Simulation summary

Formula & Space group & System & Method & ε⊥ (normal to the (0001) plane) [%] \\
\hline
HfC & P63mc & -1% biaxial strain in the (0001) plane & PBE & 1.850 \\
Hf3Ti2N5 & R-3m & (0001)-plane biaxial strain: -1.6% & PBE & 1.263 \\